First-principles data

r²SCAN predicts that NiIr3 (space group I4/mmm) has a Ni local moment of 0.85 μB.